Calculated properties

* gaseous Ni(iPr-amd), name: (N,N'-diisopropylacetamidinato)nickel: ωB97X-D3(BJ) ZPE 6.670 eV
* CH3CH2C(ads) on nitrogen-terminated ε-TaN(10-11): rev-vdW-DF2 q_Bader(ads) -1.12 e, adsorbate-induced work function change, one adsorbate per 1.12 nm² -0.30 eV, highest harmonic vibrational frequency of the adsorbate 3007 cm-1